a-Ga₂O₃, Ga atom (with a share of the trapped electrons; neighbours O at 1.82, 1.88 and 1.93 Å; nearest metal Ga at 2.43 Å; 1.99 Å from the defect) at an O vacancy holding one H (charge -1; as H on metal; the missing O was bonded to 3 Ga; nearest metals Ga at 1.9 Å, Ga at 1.9 Å, Ga at 2.0 Å, Ga at 2.6 Å and Ga at 3.2 Å)
functional: HSE06 on r²SCAN geometries
remark: such values missed their lab check; a learned potential made the glass; metals trap two of the electrons
C_Q(⁷¹Ga): -27.8 MHz
η (EFG): 0.22

ferroelectric orthorhombic hafnium oxide, substitutional tantalum on the hafnium site neighboring substitutional lanthanum on the hafnium site, charge -3, spin 1/2, about C1 symmetry, nucleus: Hf with 7 O at 2.05 to 2.20 Å, 3.44 Å from the atom with the most spin
functional: r²SCAN on HSE06 geometries
remark: hardly checked against measurements for such a metal; the electron may be partly the host's own; the isotropic part lacks core polarization
¹⁷⁷Hf isotropic hyperfine parameter a_iso: 29.9 MHz
dipolar ¹⁷⁷Hf hyperfine coupling constant T (A∥ = a_iso + 2T): -0.64 MHz

the gas-phase dissociative ionization e⁻ + Al(NMe2)2 → Al(NMe2) + NMe2⁺ (rearranged) + 2 e⁻
functional: CCSD(T)//ωB97X-D3(BJ)
remark: not checked against measurements
thermodynamic energy threshold E_thr at 0 K: 7.75 eV

Al (space group Fm-3m), dissolved Ru
functional: RPBE on r²SCAN geometries
remark: the same calculation in r2SCAN missed its lab check on differences between solutes
activation energy for vacancy-mediated diffusion at equilibrium, referenced to the most stable site: 2.40 eV

Si(100)-(2×1):H with one H per dimer atom, etch step (*Si)2(*SiH)Si• + HF(g) → (*Si)2(*SiH)SiF + H(g) (the dangling bond taking F from HF), 1.18 nm² supercell
functional: r²SCAN+rVV10
vibrational zero-point energy of the separated products relative to that of the separated reactants: -0.18 eV

an extra Ir atom in amorphous Sc2O3, charge 0, mean over cells
functional: PBEsol on r²SCAN geometries
remark: not checked against measurements; a learned potential made the glass
migration barrier over 10 Å from the lowest-energy site: 1.99 eV

ZrO₂:(Ge,Ce) in the polar Pca2₁ phase, on 6.25% and 6.25% of cation sites respectively, zero stress, one Zr₂₈Ge₂Ce₂O₆₄ special quasirandom structure (SQS)
functional: r²SCAN+rVV10
average Bader charge per Ge atom: 2.50 e
average Bader charge per Zr atom: 2.69 e
average Bader charge per Ce atom: 2.42 e
average Bader charge per O atom: -1.33 e

HF₂⁻-induced splitting of SiF₃-Ge(SiH₃)₃ (SiGe model cluster) at its Si–Ge bond under aqueous conditions, with 3 extra explicit water molecules and 1 M etchant, via an associative route
functional: PBE0-D3(BJ)/SMD//B3LYP-D4
remark: this method missed its lab check; the vibrations don't confirm a saddle; ωB97M-V's barriers for Ge and SiGe are far above those from measured etch rates
Gibbs energy of activation at 25 °C taken as the largest increase from the reactants or any preceding minimum: 29.9 kJ/mol
log₁₀(k_TST/s⁻¹) per bond (25 °C, [etchant] = 1 M): 7.6

alpha-alumina (space group R3̄c), substitutional scandium on the aluminum site, charge -1, spin 1/2, about C1 symmetry, nucleus: Sc with 6 O at 2.04 to 2.19 Å, part of the defect and with the most spin
functional: DD-PBE0 on HSE06 geometries
remark: not checked against measurements
scandium-45 quadrupole coupling constant (QCC): 10.3 MHz

aqueous [Ce(C2O4)2(H2O)4]⁻, dodecahedral, doublet, ligand bound by 4 carboxyl O; ligand, in any protonation state: oxalate
functional: B3LYP-D4/C-PCM with 12 explicit outer waters
average Ce–O bond distance for coordinated carboxy groups: 2.491 Å
Ce–water bond distance (avg.): 2.624 Å
total number of HBs donated to the outer solvating waters: 7
number of hydrogen bonds donated to the solute by outer-shell water molecules: 10

CH₂CHCHC* → CHCHCHC* + H* step on a η2-CuAl(001) slab with Al/Cu termination, Miller indices referred to axes b < c < a
functional: rev-vdW-DF2
remark: this method missed its lab check
activation energy (Ea) relative to the adsorbed reactant state: 0.99 eV

initially bare Mo(211), after adsorbing 12.4 Br per nm², 0.97 nm² cell
functional: r²SCAN+rVV10
remark: a rebuilt layer, which a real surface needn't reach; from a provisional projection; r2SCAN+rVV10's magnetism here may be an artefact
bond-averaged Br-Mo ICOHP for added Br atoms with Mo coordination number 2: -2.52 eV
mean Br-Mo bond order (ICOBI) for added Br bonded to 2 Mo: 0.42

SiHI₂ adsorbed on the CH₂CHCH₂-precovered Si-terminated NiSi₂(111) surface (5.2 CH₂CHCH₂/nm²), 1.15 nm² surface supercell
functional: optB88-vdW//rev-vdW-DF2
remark: the same calculation in rev-vdW-DF2 missed its lab check on clean surfaces; the layer rearranges into a higher form than its reference, and a lower one may exist; the layer has a lower arrangement that the search missed; the search may have missed a lower arrangement of the layer
formation energy relative to HI(g), SiH₄(g) and H₂(g): -1.20 eV
E_ads − E_ads(clean surface), positive if weaker: 1.38 eV

oxygen vacancy with incorporated hydrogen near the interface between amorphous ZrO₂ and the amorphous Al₂O₃ beneath it, 0.1 Å from interface 1 on the amorphous Al₂O₃ side
functional: HISS
remark: one site in one model; not checked against measurements
energy required to remove the H atom to a free neutral atom at fixed defect charge +1: 3.69 eV
energy required to remove the H atom to a free neutral atom at fixed defect charge 0: 2.66 eV

Mo₃Al (space group Pm3̄n), substitutional vanadium on the aluminum site, chemical potentials bounded by the elemental phases or spontaneous vacancy formation, competing compounds not considered
functional: RPBE on r²SCAN geometries
remark: not checked against measurements
solution energy of V under Mo-rich conditions, relative to bulk V: 0.16 eV
solution energy of V under Al-rich conditions, relative to bulk V: 1.08 eV

hydrogenated amorphous silicon carbide (SiC:H) with 42% H (modelled as Si40C44H60), reaction Si-C + H2S → Si-SH + H-C of one molecule with one Si-C bond, at one 1.89 Å bond picked for a low product, with the attacked Si bonded to 4 C, and the leaving C to 1 H and 3 Si at angles of 84°, 113° and 116° to the bond
functional: r²SCAN on r²SCAN+rVV10 geometries
remark: barely checked against measurements; the glass is a bond-switching model; probably about 0.2 eV too low, to judge by coupled cluster on molecules; the highest of 2 saddles
transition-state energy relative to the gas-phase molecule and pristine glass: 2.28 eV
activation energy Ea from the lowest-energy pre-reaction state at the bond: 1.76 eV